Within PBEsol+SOC, Pd<sub>3</sub>Se<sub>2</sub> (R32, no. 155) is found to have an electronic DOS in a window of about ±0.2 eV centered on the Fermi energy of 0.371 states/eV per atom.
Within r²SCAN, YP<sub>5</sub> (P2<sub>1</sub>/m, no. 11) is found to have a volume of 20.5 Å³/atom.
TiTaZn<sub>4</sub> (P4/mmm, no. 123) was studied in r2SCAN+SOC, where its volume equals 14.9 Å³/atom.
Within r²SCAN, RbCdYBr<sub>5</sub>Cl (P1, no. 1) (ε_[001] = +2%, uniaxial) (remark: without LO-TO splitting) is found to have a maximum zone-center phonon frequency (no LO-TO splitting) of 247 cm^-1.
Within PBEsol, VH4O2BrCl (Cm) (remark: not the ground state) is found to have a harmonic mean of the directional hole effective masses of 3.365 m_0, a largest normal-mode wavenumber at the simulation cell's Brillouin-zone center of 3439 cm^-1 and a maximum spin magnetic moment on a single atom of 2.308 Bohr magnetons.
Within MACE-MPA-0 (machine-learned potential), AgAlSTe (I212121) (remark: without LO-TO splitting) is found to have a maximum zone-center phonon frequency (no LO-TO splitting) of 375 cm^-1.
Within r²SCAN, SrAgAuGe<sub>2</sub> (I-4m2, no. 119) is found to have an E<sub>f</sub> of -0.45 eV atom⁻¹.
VIr<sub>3</sub> (Pm-3m, no. 221) was studied in MS2, where its electronic DOS in a window of about ±0.2 eV centered on the Fermi energy equals 0.470 states/eV per atom and its average v<sub>F</sub> equals 5.263 10⁵ m/s.
Within PET-OMat-S (machine-learned potential), ZrNbN<sub>2</sub> (Pmma, no. 51) is found to have a Voigt–Reuss–Hill shear modulus of 136.6 GPa, an isotropic Young's modulus in the Voigt–Reuss–Hill (VRH) scheme of 349.9 GPa, a VRH Poisson's ratio of 0.280, a v<sub>L</sub> (polycrystal) of 7.647 km/s, a v<sub>t</sub> (polycrystal) of 4.226 km/s and an elastic Debye temperature θ<sub>D</sub> of 620.9 K.
ordered Mg<sub>0.4</sub>Zn<sub>0.6</sub>S<sub>0.6</sub>Te<sub>0.4</sub> (R3m, no. 160) was studied in HSE06, where its min. optical phonon freq. at Γ (imag. as negative) equals 30.04 cm^-1.
Within PET-OMAD-S+D3(BJ) (machine-learned potential), YSc2InN4 (P4mm) (+0.75% biaxial strain in the (001) plane) is found to have a volume of 12.2 Å³/atom.
Ca<sub>3</sub>Zn (P-6m2, no. 187) was studied in MACE-MPA-0 (machine-learned potential), where its min. optical phonon freq. at Γ (imag. as negative) equals 56.29 cm^-1.